Compound & Space group & System & Method & Remark & ΔE$_{sub}$ [eV] \\
\hline
BaAuCu & P$\bar{6}$m2 & point defect $\mathrm{Ag_{Au}}$, sublattice concentration 1/8 & r2SCAN & - & 1.03 \\
In$_3$GaPSb$_3$ & R3m & point defect $\mathrm{Se_{P}}$, sublattice concentration 1/4 & mBEEF & doubtful: it includes the strain energy of another functional's geometry & -0.22 \\
TiMnCu4Ga2 & P4/mmm & Ag substituting for Ti, 1 in 4 & r2SCAN & - & 1.53 \\
WMoCrC$_3$ & P$\bar{6}$ & point defect $\mathrm{Ni_{Cr}}$, sublattice concentration 1/6 & PET-OMat-S (machine-learned potential) & - & 2.19 \\
Y$_6$RhZn & C2/m & point defect $\mathrm{Al_{Zn}}$, sublattice concentration 1/4 & PET-MAD-S 1.6 (machine-learned potential) & - & -0.04 \\
Mg$_4$IrZn & I4/m & point defect $\mathrm{Rh_{Ir}}$, sublattice concentration 1/10 & r2SCAN & - & -0.04 \\
SrMgIn3 & I-4m2 & Ag substituting for In (5-fold site), 1 in 15 & r2SCAN+SOC & doubtful: it includes the strain energy of another functional's geometry & 0.16 \\
MgAg$_2$SnSe$_4$ & I$\bar{4}$ & point defect $\mathrm{Hg_{Ag}}$ (site 2 of 2), sublattice concentration 1/8 & PET-OMAD-S (machine-learned potential) & - & 0.14 \\